Calculated properties

Crystal, Case, Method, Remark, Result
reaction Ni(dmap)2* → Ni(dmap)* + dmap* on Al/Ni-terminated NiAl(110) precovered with 11.0 H per nm², "1.64 nm² cell, dmap: 1-dimethylamino-2-propoxide", rev-vdW-DF2, "this method missed its lab check on clean surfaces' barriers; the barrier may be far too high, as the path may not begin at the reactant's lowest pose; the saddle has no imaginary mode on a rigid slab; the surface itself rearranges; a lower path may have been missed; any barrier to entering the layer is left out; DFT didn't follow the whole path", transition-state energy relative to the gas-phase reactant -1.30 eV
dissociation of adsorbed N2H4 into adsorbed NH2NH and H on Rh(111) with 1.9 preadsorbed Cp ligands per nm², A = 1.57 nm², rev-vdW-DF2, this method missed its lab check on clean surfaces' barriers; any barrier to entering the layer is left out, transition-state energy relative to the gas-phase reactant -0.40 eV
bond cleavage in HCHO* to yield HCO* and H* on Ru(0001) with an acetylacetonate adlayer of 2.5 ligands nm⁻², "1.59 nm² cell, acac: acetylacetonate", RPBE//rev-vdW-DF2, any barrier to entering the layer is left out, transition-state energy relative to the gas-phase reactant 0.22 eV
reaction Ir(MeCp)(cod)* → Ir(cod)* + (MeCp)* on Ir(211) precovered with 1.1 (MeCp) per nm², "1.82 nm² cell, cod: 1,5-cyclooctadiene", optB88-vdW//rev-vdW-DF2, the same calculation in rev-vdW-DF2 missed its lab check on clean surfaces' barriers, transition-state energy relative to the gas-phase reactant -3.40 eV
surface reaction W(CH3)6_ad → W(CH2)(CH3)5_ad + H_ad on Si-terminated WSi2(112) (tetragonal phase) in the presence of 18.5 coadsorbed W per nm², A = 1.24 nm², optB88-vdW//rev-vdW-DF2, "the same calculation in rev-vdW-DF2 missed its lab check on clean surfaces' barriers; the layer is metastable; only an estimate, as no saddle converged; further bonds break past the saddle", transition-state energy relative to the gas-phase reactant -4.44 eV
elementary reaction Mo(C6H6)2(ads) → Mo(cyclo[CCHCHCHCHCH])(C6H6)(ads) + H(ads) on Mo(110) bearing 9.1 pre-adsorbed CO per nm², A = 1.75 nm², optB88-vdW//rev-vdW-DF2, "the same calculation in rev-vdW-DF2 missed its lab check on clean surfaces' barriers; the barrier may be too low, as DFT didn't follow the whole path; any barrier to entering the layer is left out; DFT didn't follow the whole path", transition-state energy relative to the gas-phase reactant -1.44 eV
dissociation of adsorbed RhF6 into adsorbed RhF5 and F on Al/Rh-terminated RhAl(110) with 15.8 preadsorbed Al atoms per nm², A = 1.01 nm², RPBE//rev-vdW-DF2, "the surface itself rearranges; only an estimate, as no saddle converged; a reactant or product has no intact minimum", transition-state energy relative to the gas-phase reactant -8.08 eV
reaction Co(iPr-amd)2* → Co(CH3CH(CH3)NC(CH2)NCH(CH3)CH3)(iPr-amd)* + H* on Si-terminated CoSi2(111) precovered with 2.0 N(CH3)2 per nm², "1.49 nm² cell, iPr-amd: N,N'-diisopropylacetamidinate", RPBE//rev-vdW-DF2, "may be bound too weakly, as this method favours another spin", transition-state energy relative to the gas-phase reactant 3.03 eV
SiH2CH3–H bond-breaking step SiH3CH3* → SiH2CH3* + H* on Si-terminated t-MoSi2(112) with 1.8 C6H6 nm⁻² preadsorbed, A = 1.65 nm², optB88-vdW//rev-vdW-DF2, the same calculation in rev-vdW-DF2 missed its lab check on clean surfaces' barriers; any barrier to entering the layer is left out, transition-state energy relative to the gas-phase reactant 0.11 eV
surface reaction NbBr5(a) → NbBr4(a) + Br(a) on the Si termination of NbSi2(10-12) in the presence of 13.7 preadsorbed Si atoms per nm², A = 1.53 nm², rev-vdW-DF2, "this method missed its lab check on clean surfaces' barriers; the layer has a lower arrangement that the search missed; the barrier may be too high, as the path starts above the reactants' lowest state; the surface itself rearranges", transition-state energy relative to the gas-phase reactant -1.33 eV
surface reaction Si2Cl6(a) → SiCl2SiCl3(a) + Cl(a) on the Si termination of TaSi2(10-12) in the presence of 11.8 preadsorbed Si atoms per nm², A = 1.53 nm², RPBE//rev-vdW-DF2, -, "transition-state energy relative to the gas-phase reactant 1.57 eV; E_TS(covered) − E_TS(clean), both relative to the gas phase 0.42 eV"
reaction Ru(dmbd)(CO)3* → Ru(dmbd)(CO)2* + CO* on Al-terminated RuAl(100) precovered with 22.3 Ru per nm², "1.61 nm² cell, dmbd: 2,3-dimethylbutadiene", RPBE//rev-vdW-DF2, the search may have missed a lower arrangement of the layer, transition-state energy relative to the gas-phase reactant -2.66 eV